Simulation summary

ordered Ge0.25Si0.75 (P-4m2, no. 115) was studied in r²SCAN, where its formation enthalpy equals 0.0 eV/atom.
Within r²SCAN, Ti2InC (titanium indium carbide) (P63/mmc, no. 194) is found to have a formation enthalpy of -0.8 eV/atom.
Within r²SCAN, BaPdPtSb2 (barium palladium platinum antimonide) (I4/mmm, no. 139) is found to have a formation enthalpy of -0.9 eV/atom.
monoclinic barium bismuthate (C2/m, no. 12) was studied in r2SCAN+rVV10, where its formation enthalpy equals -2.1 eV/atom.
Measurements on Ti3Al (P63/mmc) find a formation enthalpy of -23.5 kcal/mol (298 K). L12 trititanium aluminide was studied in r²SCAN, where its formation enthalpy equals -0.3 eV/atom.
BiZrO4 (bismuth zirconium oxide) (P-1, no. 2) was studied in r2SCAN+rVV10, where its formation enthalpy equals -2.4 eV/atom.
Sc3Te2Se2 (C2/m) was studied in r²SCAN, where its formation enthalpy equals -1.7 eV/atom.
Within r²SCAN, Cu3Se2S (Cmcm, no. 63) is found to have a formation enthalpy of -0.2 eV/atom.
Ba2WO5 (barium tungsten oxide) (Pnma, no. 62) was studied in r2SCANh, where its formation enthalpy equals -2.9 eV/atom.
O3-NaTiO2 (R-3m, no. 166) was studied in r²SCAN, where its formation enthalpy equals -2.7 eV/atom.
Within r²SCAN, intermetallic FeGa2Al6 (P-62m, no. 189) is found to have a formation enthalpy of 0.0 eV/atom.
Within r2SCAN+rVV10, InGa2Sb3 (Cc) is found to have a formation enthalpy of -0.2 eV/atom.
intermetallic NdRh2Al10 (Cmcm, no. 63) was studied in r²SCAN, where its formation enthalpy equals -0.6 eV/atom.
Mn4Fe2Ga3 (C2/m) was studied in r²SCAN, where its formation enthalpy equals -0.1 eV/atom.
KLiS (potassium lithium sulfide) (P4/nmm, no. 129) was studied in r²SCAN, where its formation enthalpy equals -1.4 eV/atom.
CaSmMgNbO6 (Pc, no. 7) was studied in r²SCAN, where its formation enthalpy equals -3.3 eV/atom.
Within r2SCAN+rVV10, intermetallic Ca3LaIn4 (R-3m, no. 166) is found to have a formation enthalpy of -0.6 eV/atom.
Within r²SCAN, Ba2GeAs2 (P21/c) is found to have a formation enthalpy of -1.1 eV/atom.
MgCu4Sn-type NdMgNi4 was studied in r²SCAN, where its formation enthalpy equals -0.3 eV/atom.
La2YSb2 (lanthanum yttrium antimonide) (P4/mbm, no. 127) was studied in PBEsol, where its formation enthalpy equals -1.1 eV/atom.
Within r²SCAN, AgGa3As2Se2 (C2, no. 5) is found to have a formation enthalpy of -0.4 eV/atom.
Within r²SCAN, KSr6 (R-3) is found to have a formation enthalpy of 0.0 eV/atom.
Within r²SCAN, ordered ZnSiAs1.5P0.5 (C2, no. 5) is found to have a formation enthalpy of -0.3 eV/atom.
Within r2SCAN+rVV10, AsI7 (P-421m, no. 113) is found to have a formation enthalpy of 0.0 eV/atom.